Computed values

Crystal  System  Method  Remark  Result
MeC(NMe)2 adsorbate layer on Rh(111)  1.01 nm² cell, Me-amd: N,N'-dimethylacetamidinate  r²SCAN+rVV10//rev-vdW-DF2  not checked against measurements; the slab's lower magnetic state isn't used  mean energy of formation per adspecies at a surface density of 1.0 nm⁻², relative to CH₄(g), NH₃(g) and H₂(g) 3.30 eV; mean energy of formation per adspecies at a surface density of 2.0 nm⁻², relative to CH₄(g), NH₃(g) and H₂(g) 3.38 eV; mean energy of formation per adspecies at a surface density of 3.0 nm⁻², relative to CH₄(g), NH₃(g) and H₂(g) 3.50 eV; mean energy of formation per adspecies at a surface density of 4.0 nm⁻², relative to CH₄(g), NH₃(g) and H₂(g) 3.82 eV
Co(0001) with an adlayer of N atoms  supercell area of 0.85 nm²  r²SCAN+rVV10//rev-vdW-DF2  not checked against measurements; its magnetic state may differ from rev-vdW-DF2's  mean formation energy per adsorbate at 4.7 per nm², against N₂(g) -0.20 eV; mean formation energy per adsorbate at 7.1 per nm², against N₂(g) -0.12 eV; mean formation energy per adsorbate at 9.4 per nm², against N₂(g) 0.00 eV; mean formation energy per adsorbate at 10.6 per nm², against N₂(g) 0.12 eV; mean formation energy per adsorbate at 11.8 per nm², against N₂(g) 0.18 eV; mean formation energy per adsorbate at 14.1 per nm², against N₂(g) 0.39 eV
Cp-covered Al₃Ta(110) surface terminated by Al  supercell area of 1.86 nm²  optB88-vdW//rev-vdW-DF2  not checked against measurements  integral formation energy per adsorbate at 3.8 nm⁻², CH₄(g)/H₂(g) references 5.19 eV; integral formation energy per adsorbate at 4.3 nm⁻², CH₄(g)/H₂(g) references 5.32 eV; integral formation energy per adsorbate at 4.8 nm⁻², CH₄(g)/H₂(g) references 5.65 eV; integral formation energy per adsorbate at 5.4 nm⁻², CH₄(g)/H₂(g) references 5.92 eV
an adlayer of atomic Zr on Si-terminated ZrSi2(021) (axes c < a < b)  0.92 nm² cell  rev-vdW-DF2  not checked against measurements; the surface itself rearranges; at best metastable in rev-vdW-DF2; may be far too high, as forms that rebuild the surface were set aside  average formation energy per adsorbate at a coverage of 13.1 nm⁻², relative to bulk Zr -0.02 eV
Pt(111) with an adlayer of Cl atoms  supercell area of 1.29 nm²  r²SCAN+rVV10//rev-vdW-DF2  the surface itself rearranges; lies above a mixture of thinner and denser layers in rev-vdW-DF2  mean formation energy per adsorbate at 12.4 per nm², against Cl₂(g) -0.87 eV
an adlayer of SiH on Mo(110)  1.12 nm² cell  rev-vdW-DF2  -  integral formation energy per adsorbate at 0.9 nm⁻², SiH₄(g)/H₂(g) references -1.50 eV; integral formation energy per adsorbate at 2.7 nm⁻², SiH₄(g)/H₂(g) references -1.55 eV; integral formation energy per adsorbate at 5.3 nm⁻², SiH₄(g)/H₂(g) references -1.56 eV; integral formation energy per adsorbate at 8.0 nm⁻², SiH₄(g)/H₂(g) references -1.55 eV; integral formation energy per adsorbate at 10.7 nm⁻², SiH₄(g)/H₂(g) references -1.44 eV; integral formation energy per adsorbate at 12.5 nm⁻², SiH₄(g)/H₂(g) references -1.28 eV
oxygen adatom layer on the Al₃Sc(111) surface exposing both aluminum and scandium  supercell area of 1.16 nm²  r²SCAN+rVV10//rev-vdW-DF2  not checked against measurements  mean formation energy per adsorbate at 0.9 per nm², against O₂(g) -4.75 eV; mean formation energy per adsorbate at 13.8 per nm², against O₂(g) -5.02 eV
overlayer of CHC on Si-terminated Mo₅Si₃(110)  supercell area of 1.01 nm²  r²SCAN+rVV10//rev-vdW-DF2  not checked against measurements; the surface itself rearranges; at best metastable in rev-vdW-DF2; a forced packing, past saturation  integral formation energy per adsorbate at 12.9 nm⁻², CH₄(g)/H₂(g) references 4.49 eV
Ir(111) with an adlayer of P atoms  supercell area of 1.03 nm²  optB88-vdW//rev-vdW-DF2  -  integral formation energy per adsorbate at 13.6 nm⁻², PH₃(g)/H₂(g) references -1.12 eV; integral formation energy per adsorbate at 15.5 nm⁻², PH₃(g)/H₂(g) references -0.91 eV; integral formation energy per adsorbate at 17.4 nm⁻², PH₃(g)/H₂(g) references -0.69 eV
CH₃O adlayer on the Al/Rh-terminated RhAl(110) surface  supercell area of 1.01 nm²  rev-vdW-DF2  not checked against measurements; the surface itself rearranges  mean energy of formation per adspecies at a surface density of 7.9 nm⁻², relative to CH₄(g), H₂O(g) and H₂(g) 0.37 eV; mean energy of formation per adspecies at a surface density of 8.9 nm⁻², relative to CH₄(g), H₂O(g) and H₂(g) 0.42 eV; mean energy of formation per adspecies at a surface density of 9.9 nm⁻², relative to CH₄(g), H₂O(g) and H₂(g) 0.55 eV
CN adlayer on the Ru/Si-terminated RuSi(110) surface (CsCl structure)  supercell area of 0.97 nm²  r²SCAN+rVV10//rev-vdW-DF2  not checked against measurements; the surface itself rearranges; lies above a mixture of thinner and denser layers in rev-vdW-DF2  mean energy of formation per adspecies at a surface density of 7.2 nm⁻², relative to CH₄(g), NH₃(g) and H₂(g) 3.20 eV; mean energy of formation per adspecies at a surface density of 9.3 nm⁻², relative to CH₄(g), NH₃(g) and H₂(g) 3.39 eV; mean energy of formation per adspecies at a surface density of 10.3 nm⁻², relative to CH₄(g), NH₃(g) and H₂(g) 3.51 eV
atomic cobalt adsorbed as a layer on Si-terminated CoSi₂(111)  supercell area of 1.12 nm²  r²SCAN+rVV10//rev-vdW-DF2  not checked against measurements; the surface itself rearranges; at best metastable in rev-vdW-DF2; lies above a mixture of thinner and denser layers in rev-vdW-DF2; may include the slab's own magnetism  average formation energy per adsorbate at a coverage of 13.5 nm⁻², relative to bulk Co 0.32 eV; average formation energy per adsorbate at a coverage of 16.1 nm⁻², relative to bulk Co 0.36 eV; average formation energy per adsorbate at a coverage of 21.5 nm⁻², relative to bulk Co 0.33 eV
layer of NH adsorbed on the silicon-terminated (021) face of C49-TiSi₂ (indexed with a < c < b)  supercell area of 1.36 nm²  RPBE//rev-vdW-DF2  not checked against measurements; the surface itself rearranges; a forced packing, past saturation  integral formation energy per adsorbate at 16.2 nm⁻², NH₃(g)/H₂(g) references 0.25 eV
cyclopentadienyl (Cp) adlayer on Co/Si-terminated CoSi(100)  supercell area of 1.56 nm²  optB88-vdW//rev-vdW-DF2  not checked against measurements; lies above a mixture of thinner and denser layers in rev-vdW-DF2  integral formation energy per adsorbate at 3.2 nm⁻², CH₄(g)/H₂(g) references 5.14 eV
CHC adlayer on the Al/Co-terminated CoAl(110) surface  supercell area of 0.91 nm²  optB88-vdW//rev-vdW-DF2  not checked against measurements; at best metastable in rev-vdW-DF2  integral formation energy per adsorbate at 9.9 nm⁻², CH₄(g)/H₂(g) references 3.48 eV
an adlayer of SiH3 on Ni-terminated δ-Ni2Si(100) (axes b < a < c)  1.05 nm² cell  r²SCAN+rVV10//rev-vdW-DF2  not checked against measurements; at best metastable in rev-vdW-DF2  integral formation energy per adsorbate at 6.7 nm⁻², SiH₄(g)/H₂(g) references -1.07 eV
an adlayer of NH on Si-terminated IrSi(011) (axes b < a < c)  1.57 nm² cell  optB88-vdW//rev-vdW-DF2  not checked against measurements  integral formation energy per adsorbate at 0.6 nm⁻², NH₃(g)/H₂(g) references 0.54 eV
an adlayer of dmpd on Ru(0001)  1.59 nm² cell, dmpd: 2,4-dimethylpentadienyl  r²SCAN+rVV10//rev-vdW-DF2  not checked against measurements; lies above a mixture of thinner and denser layers in rev-vdW-DF2  integral formation energy per adsorbate at 3.1 nm⁻², CH₄(g)/H₂(g) references 5.90 eV
fluorine adatom layer on the Ti₅Si₃(0001) surface exposing both silicon and titanium  supercell area of 1.44 nm²  r²SCAN+rVV10//rev-vdW-DF2  not checked against measurements; the surface itself rearranges; lies above a mixture of thinner and denser layers in rev-vdW-DF2; run without spin, with rev-vdW-DF2's change with spin added; the program warned about an electronic state  mean formation energy per adsorbate at 12.5 per nm², against F₂(g) -4.24 eV
an adlayer of atomic O on Si-terminated TaSi2(10-12)  1.53 nm² cell  r²SCAN+rVV10//rev-vdW-DF2  not checked against measurements; the surface itself rearranges; lies above a mixture of thinner and denser layers in rev-vdW-DF2  mean formation energy per adsorbate at 5.9 per nm², against O₂(g) -3.87 eV; mean formation energy per adsorbate at 7.9 per nm², against O₂(g) -3.84 eV; mean formation energy per adsorbate at 9.8 per nm², against O₂(g) -3.89 eV; mean formation energy per adsorbate at 11.8 per nm², against O₂(g) -3.89 eV; mean formation energy per adsorbate at 18.3 per nm², against O₂(g) -3.86 eV
adlayer of CuCp on Al-terminated θ-CuAl2(001)  supercell area of 1.83 nm²  r²SCAN+rVV10//rev-vdW-DF2  not checked against measurements; the surface itself rearranges  ΔE_f per adsorbate at 3.8 nm^-2 vs. Cu(s), CH₄(g), H₂(g), mean 6.26 eV; ΔE_f per adsorbate at 4.4 nm^-2 vs. Cu(s), CH₄(g), H₂(g), mean 6.39 eV; ΔE_f per adsorbate at 4.9 nm^-2 vs. Cu(s), CH₄(g), H₂(g), mean 6.60 eV; ΔE_f per adsorbate at 5.5 nm^-2 vs. Cu(s), CH₄(g), H₂(g), mean 6.70 eV
SiCl/t-WSi₂(112), Si-terminated surface  supercell area of 1.24 nm²  r²SCAN+rVV10//rev-vdW-DF2  not checked against measurements; the surface itself rearranges; at best metastable in rev-vdW-DF2  mean energy of formation per adspecies at a surface density of 9.6 nm⁻², relative to SiH₄(g), HCl(g) and H₂(g) -1.08 eV
overlayer of CH₃O on Si-terminated NbSi₂(101̄2)  supercell area of 1.53 nm²  rev-vdW-DF2  not checked against measurements; the surface itself rearranges; may be far too high, as forms that rebuild the surface were set aside  mean energy of formation per adspecies at a surface density of 12.4 nm⁻², relative to CH₄(g), H₂O(g) and H₂(g) 0.58 eV; mean energy of formation per adspecies at a surface density of 13.0 nm⁻², relative to CH₄(g), H₂O(g) and H₂(g) 0.68 eV
C₂H₅ on Ni(111)  supercell area of 0.85 nm²  RPBE//rev-vdW-DF2  not checked against measurements  integral formation energy per adsorbate at 8.3 nm⁻², CH₄(g)/H₂(g) references 2.67 eV